DFT results

compound, symmetry, system, method, remark, result
Zr4Ni4LiAg, P4/m, -, LDA, -, electronic DOS in a window of about ±0.4 eV centered on the Fermi energy 0.758 states/eV per atom
Ta2WTi2C5, "R-3m, no. 166", "neutral Ta monovacancy (V_Ta), supercell size: 40 atoms", r2SCAN, -, electronic DOS in a window of about ±0.4 eV centered on the Fermi energy 0.249 states/eV per atom
Al12Ni, "Im-3, no. 204", -, HSE06, -, electronic DOS in a window of about ±0.4 eV centered on the Fermi energy 0.334 states/eV per atom
SnCuAgTe3, "P21/m, no. 11", "neutral Cu monovacancy (V_Cu), supercell size: 24 atoms", r2SCAN, "doubtful: the cells may differ in a second way, such as a distortion that only some of them made, so their differences needn't come from the stated change", electronic DOS in a window of about ±0.4 eV centered on the Fermi energy 0.472 states/eV per atom
Sr2Zn3Al4Si, P-4m2, "neutral Zn interstitial, 30-atom cell", r2SCAN+D3(BJ)-ATM, -, electronic DOS in a window of about ±0.4 eV centered on the Fermi energy 0.282 states/eV per atom
PdPt2LaSi2, "C2/m, no. 12", -, r2SCAN, -, electronic DOS in a window of about ±0.4 eV centered on the Fermi energy 0.448 states/eV per atom
ZrHf3O, "R-3m, no. 166", -, r2SCAN, -, electronic DOS in a window of about ±0.4 eV centered on the Fermi energy 0.682 states/eV per atom
Rh7Cr, "Fm-3m, no. 225", "neutral Cr monovacancy (V_Cr), supercell size: 32 atoms", HSEsol, -, electronic DOS in a window of about ±0.4 eV centered on the Fermi energy 0.781 states/eV per atom; spin polarisation of the electronic states near the Fermi level 13.09 %; highest spin moment of any atom 3.238 Bohr magnetons